Calculated properties

compound; space group; expt.; functional; result
LuCuZnSe₃; Cmc2₁; -; r2SCAN meta-GGA; "density 6.60 g/cm³; energy above competing phases 92 meV/atom; cohesive energy 3.98 eV/atom"
LiCd₂SbTe; R3m; -; r2SCAN meta-GGA; "density 5.29 g/cm³; cohesive energy 2.17 eV/atom; states at Fermi level 0.009 per eV per atom"
Mg₂RhH₆; I4/m; -; r2SCAN meta-GGA; "density 3.65 g/cm³; cohesive energy 2.81 eV/atom; states at Fermi level 0.184 per eV per atom"
tetragonal SrBi₂Ta₂O₉; -; SrBi2Ta2O9 (orthorhombic layered perovskite, Cmc21): density = 8.785 g/cm³ (theoretical density from lattice constants); r2SCAN meta-GGA; "density 8.93 g/cm³; energy above competing phases 21 meV/atom; cohesive energy 6.00 eV/atom"
PdAsS; P213; -; DFT (PBEsol); "density 6.82 g/cm³; states at Fermi level 0.51 per eV per atom"
LiCu₃Zn₂; P3̄m1; -; r2SCAN meta-GGA; "density 7.43 g/cm³; energy above competing phases 23 meV/atom; cohesive energy 2.80 eV/atom; states at Fermi level 0.26 per eV per atom"
OsB; I41md; -; r2SCAN meta-GGA; "density 16.10 g/cm³; energy above competing phases 84 meV/atom; cohesive energy 7.33 eV/atom; states at Fermi level 0.51 per eV per atom"
Mg₃Ag₁₂Hg₃Ga₂; R32; -; r2SCAN meta-GGA; "density 9.60 g/cm³; energy above competing phases 34 meV/atom; cohesive energy 2.38 eV/atom; states at Fermi level 0.20 per eV per atom"